formula	symmetry	system	functional	lattice constant a [Å]	lattice constant b [Å]	lattice constant c [Å]	mean distance from the doped site to its 4 nearest neighbours [Å]	change in volume per atom [%]
Al5InN6	Cm, monoclinic	C-for-N substitution (site 1 of 6), site fraction 1/18	DFT-r2SCAN	11.71	3.186	7.492	2.015	0.889